First-principles data

[mBEEF] BaSrNiSbO6 (F-43m, #216): density of states within about 0.2 eV of the Fermi energy = 0.166 states/eV per atom
[DFT-LDA] ordered Mn2FeGe0.5Si0.5 (P-4m2, #115) (remark: doubtful): density of states within about 0.2 eV of the Fermi energy = 0.492 states/eV per atom, degree of spin polarisation around E_F = 55.56 %, maximum spin magnetic moment on a single atom = 2.230 μ_B
[TASK] Zr3MoC4 (I4/mmm, #139), keeping the Ti3MoC4 lattice: density of states within about 0.2 eV of the Fermi energy = 0.275 states/eV per atom
[hybrid DFT (HSE06)] W2TaSe4Te2 (P3m1, #156): density of states within about 0.2 eV of the Fermi energy = 0.459 states/eV per atom
[hybrid DFT (HSE06)] U2BiN2 (I4/mmm, #139), +2.4% biaxial strain parallel to (001): density of states within about 0.2 eV of the Fermi energy = 0.475 states/eV per atom, degree of spin polarisation around E_F = 61.70 %, maximum spin magnetic moment on a single atom = 1.409 μ_B
[hybrid DFT (HSE06)] YMnNiP2 (I-4m2): density of states within about 0.2 eV of the Fermi energy = 0.239 states/eV per atom
[BEEF-vdW] Ga5NAs3Sb (R3m): density of states within about 0.2 eV of the Fermi energy = 0.092 states/eV per atom
[vdW-DF-cx] CrRu3 (Pm-3m, #221): density of states within about 0.2 eV of the Fermi energy = 1.067 states/eV per atom, mean Fermi speed = 4.447 10⁵ m/s